zinc-blende gallium arsenide [No. 216], carbon–vacancy defect pair (CAs–VAs), charge +2, Cs symmetry, local vibrational mode: the 3rd highest of 3, mainly a stretch of Ga-C / HSE06 at r2SCAN's lattice / ω_harm (64-site cell, 1 k-point): 509 1/cm
m-hafnium oxide, nitrogen–vacancy defect pair (NO–VO), on the O site with 3 Hf neighbours at a mean 2.08 Å and the O site with 3 Hf neighbours at a mean 2.08 Å, net spin 0 μB at charge +3 and 1 μB at charge +2, in a metastable form at charge +2 / HISS (remark: one charge is never the lowest (negative U)) / offset ΔQ of the potential energy curve minima for charge states +3 and +2: 3.64 amu^½ Å / largest single-atom relaxation between charge states +3 and +2: 0.22 Å
reaction Al(N(CH3)2)(Cp)* → Al(N(CH3)2)* + (Cp)* on Al-terminated D023-ZrAl3(110) / harmonic transition-state theory on optB88-vdW//rev-vdW-DF2 (remark: the same calculation in rev-vdW-DF2 missed its lab check on barriers) / log10 of the rate constant of the forward reaction in s⁻¹ at 200 °C: 7.4 / log10 of the rate constant of the forward reaction in s⁻¹ at 300 °C: 8.4 / log10 of the rate constant of the forward reaction in s⁻¹ at 400 °C: 9.1 / log10 of the reverse rate coefficient in s⁻¹ per surface site at 300 °C, for unit coverages of the reacting species: 11.9
SiF4 on clean β-Ga2O3(010), coverage 0.73 per nm², reacted: split into SiF3 (on Ga and O) and F (on Ga), 1 Si-F bond opened / RPBE-D3//r2SCAN+rVV10 (remark: not checked against measurements; the surface is metastable, as it has a lower form; other products may be lower) / reactive adsorption energy from the gas (negative if exothermic): -1.95 eV
hexagonal lanthanum oxide [No. 164], aluminum–hydrogen defect pair (Al_{La}–H_{i}), charge +1, C1 but nearly Cs symmetry, local vibrational mode: the 4th highest of 7 / r²SCAN (remark: its lab check passed, but had no case like this) / mode frequency (harmonic): 687 1/cm
Ru(0001), with a quarter layer of O in hcp hollows (2×2), band of the C-H stretch of CH3 bonded to N (the 2nd highest in wavenumber of 3 such; one mode per cell) at the reacting site after the step Ti(NMe2)4 → Ti(NMe2)3* + NMe2*, 1.0 nm² cell / PBEsol (remark: not checked against measurements; the product may have lower forms) / IR intensity per cell from the dynamic dipole normal to the surface: 1.4 km/mol
zircon-type hafnium silicate, lanthanum–phosphorus defect pair (LaHf–PSi), charge -1, spin 1/2, about C1 symmetry, nucleus: Hf with 8 O at 2.11 to 2.27 Å, 3.68 Å from the atom with the most spin / DD-PBE0 on HSE06 geometries (remark: this charge is never the stable one) / integrated spin magnetization in the atom's Voronoi volume: 0.007 electrons
pristine Mo(110), O atom (bonded to H and C, and to 2 Mo of the surface) of intact adsorbed tBuOH, coverage 0.89 per nm² / PBEsol ΔSCF on r2SCAN+rVV10 geometries (remark: not checked against measurements) / core-level O 1s binding-energy shift (relative to O bonded to H and C in gaseous tBuOH, after adding the adsorbate-free surface's work function): -0.16 eV
beta-Si3N4 [P63/m], interstitial Ir, charge 0, spin 1/2, about C1 symmetry, nucleus: Ir with 3 N at 2.23 to 2.43 Å and 1 Si at 2.34 Å, part of the defect and with the most spin / r2SCAN on HSE06 geometries / integrated spin magnetization in the atom's Voronoi volume: 0.778 electrons
aqueous conversion of [Sc(C5H7O2)(OH)(H2O)3]⁺ (octahedral, singlet, ligand bound by 2 carbonyl O) to [Sc(C5H7O2)(OH)(H2O)4]⁺ (pentagonal bipyramidal, singlet, ligand bound by 2 carbonyl O), balanced by liquid water; ligand, in any protonation state: acetylacetonate / ωB97M-V/SMD//B3LYP-D4 with no outer waters (remark: not checked against measurements) / standard free energy change ΔG° at 25 °C: 12.7 kJ mol⁻¹
perovskite superlattice with BaTiO3 and BaSnO3 layered parallel to the (111) plane, 2 and 2 cation planes in turn, stress-free, space group R-3m, pseudocubic axes a ≤ b ≤ c / r2SCAN+rVV10 (remark: this method missed its lab check; its symmetry isn't settled) / wavenumber of the soft transverse optical phonon polarised along a: 16 1/cm / soft TO mode frequency for E ∥ b: 16 1/cm / soft-mode frequency along the c axis: 16 1/cm / proportion of the ionic dielectric response along a arising from the soft phonon: 0.99 / fraction of the b-axis ionic permittivity due to the soft mode: 0.99 / Δε_soft/ε_ion along c: 0.99
Si3Ge (space group P-4m2) in which Be replaces 6.25% of the Ge atoms (7.5×10²⁰ cm⁻³), ordered alloy, periodic array of neutral dopants, at the undoped r2SCAN lattice, no spin-orbit coupling / LAK on r2SCAN geometries (remark: the same calculation in HSE06 missed its lab check) / computed ΔEg on doping (host-like band edges): -0.078 eV
Ta (tantalum) [No. 229], random distribution of Mg on the Ta sublattice, 3.0 per 100 lattice sites / r2SCAN on PBEsol geometries / g(EF), electronic density of states per atom at the Fermi level: 1.1 states/(eV atom)
H_O-doped MgZnO2 (Pmc21) at 6.25% site fraction, 2.6×10²¹ H/cm³, ordered alloy, periodic array of neutral dopants, site beside 2 Mg and 2 Zn, at the undoped r2SCAN lattice, site symmetry m, no spin-orbit coupling / TASK on r2SCAN geometries (remark: not checked against measurements; another form is close in energy, and other methods may prefer it) / Fermi energy above the conduction band edge for jellium doping of the pure host to the same electron density: 1.511 eV
ZnO (wurtzite), Na content 8.33% and B content 8.33% of cation sites, stress-free, one quasi-random Zn40Na4B4O48 cell, single domain / PBEsol (remark: not checked against measurements) / stiffness coefficient C11: 162 GPa / stiffness coefficient C12: 95 GPa / stiffness coefficient C13: 88 GPa / stiffness coefficient C33: 175 GPa / stiffness coefficient C44: 34 GPa
H2PO4⁻-mediated Mo–O bond scission in the MoO3 model cluster MoO2(OH)-OMoO2OH in water, 3 further explicit waters, etchant at 1 mol/L, a path on which the metal first binds the new group / r2SCAN-D4/SMD//B3LYP-D4 (remark: this method missed its lab check; includes the metal's uptake of water; the metal may hold too few waters; forms with a further bridge, which can be much lower, were left out) / free energy of intermediate 1 (bond not yet cleaved, new ligand other than water bound to the metal) at 25 °C with respect to the separated reactants: -54.0 kJ mol⁻¹ / Gibbs free energy of the second transition state (H transfer) relative to the separated reactants at 25 °C: -25.5 kJ mol⁻¹ / second-intermediate free energy referenced to the free reactants (bond not yet broken, entering group other than water bonded to the metal, 25 °C): -39.2 kJ mol⁻¹ / Gibbs free energy change from the isolated reactants to transition state 3 (molybdenum–oxygen bond scission) at 25 °C: -16.8 kJ mol⁻¹
Si vacancy (V_Si) near the SiO2/4H-SiC(1-100) interface, 1.0 Å into the 4H-SiC from interface 1, at a site bonded to 3 C + 1 O / HSE06 (remark: one site in one model; the defect moves or rebonds away from this site; includes a wider rearrangement of the stack; this method missed its lab check) / thermodynamic charge-state transition energy (+1/0) measured from the valence band top of amorphous SiO2: 3.74 eV / E_CBM(a-SiO2) − ε(+1/0): 3.73 eV / E(0/-1) − EV in terms of the 4H-SiC valence band edge: 2.26 eV / EC − ε(0/-1) of 4H-SiC: 0.87 eV / thermodynamic charge-state transition energy (0/-1) measured from the valence band top of amorphous SiO2: 4.41 eV / E_CBM(a-SiO2) − ε(0/-1): 3.06 eV
Pb monomer on Al(100) / transition-state theory on PBEsol with r2SCAN+rVV10's prefactor (remark: the same calculation in r2SCAN+rVV10 missed its lab check on barriers) / k_hop per path along the easiest direction (T = 25 °C): 3800 s⁻¹ / k_hop per path along the easiest direction (T = 100 °C): 200000 s⁻¹ / k_hop per path along the easiest direction (T = 250 °C): 1.9e+07 s⁻¹ / k_hop per path along the easiest direction (T = 400 °C): 2.3e+08 s⁻¹
second intermediate in the aqueous cleavage of the Si-C bond of Si(OH)3-CH3 (a cluster model of a low-k organosilicate) by acid hydrolysis with H3O⁺, 2 further explicit waters, etchant at 1 mol/L, dissociative path; at this point: with the bond broken and nothing in its place / ωB97M-V/SMD//B3LYP-D4 / IAO net charge q(Si) of the central atom: 1.97 e / leaving-carbon IAO charge: -0.67 e
wurtzite GaN [P63mc], Ca on Ga's site next to Si on Ga's site, charge +1, spin 1/2, about C1 symmetry, nucleus: Ga with 4 N at 1.93 to 1.96 Å, 1.96 Å from the atom with the most spin / PBEsol on HSE06 geometries (remark: the isotropic part lacks core polarization) / gallium-69 contact hyperfine constant: -59.4 MHz / ⁶⁹Ga anisotropic hyperfine parameter b (A∥ = a + 2b): 2.71 MHz
the gas-phase dissociative electron attachment e⁻ + SnEtCl3 → SnCl3⁻ + C2H5 / CCSD(T)//ωB97X-D3(BJ) (remark: not checked against measurements) / minimum energy thermochemically required for the reaction at 0 K: -1.27 eV
amorphous gallium-zinc oxide (1:1 Ga:Zn), O atom (bonded to 1 Ga and 2 Zn; 3.51 Å from the defect) at an O vacancy (charge +2; the missing O was bonded to 2 Ga and 1 Zn; nearest metals Ga at 2.7 Å, Ga at 3.2 Å, Ga at 3.3 Å, Zn at 3.4 Å and Ga at 3.5 Å) / HSE06 on r2SCAN geometries (remark: such values missed their lab check; a learned potential made the glass; includes a lasting rearrangement of the glass) / ¹⁷O QCC (C_Q): 4.49 MHz
SiH3Cl* ⟶ SiH3* + Cl* on a 9.1 nm⁻² Cl-precovered, Si-terminated NbSi2(10-12) surface, 1.53 nm² cell / optB88-vdW//rev-vdW-DF2 (remark: the same calculation in rev-vdW-DF2 missed its lab check on clean surfaces' barriers; the layer has a lower arrangement that the search missed; the barrier may be too high, as the path starts above the reactants' lowest state; the surface itself rearranges; counts from the reactant's rearranged layer; the top may be too high, as its layer is in a higher form than the reactant's; the search may have missed a lower arrangement of the layer; may include a further rebuilding of the surface; it binds differently on the clean surface) / transition-state destabilisation relative to the clean surface, both energies referenced to the gas (positive = less stable): 2.67 eV
reactant complex of the gas-phase ligand exchange MoCp2Cl2 + AlH3 → MoHCpCl2 + AlH2Cp, singlet / r2SCAN-D4//ωB97X-D3(BJ) (remark: not checked against measurements) / ΔH_298 with respect to the isolated reactants: -109.8 kJ mol⁻¹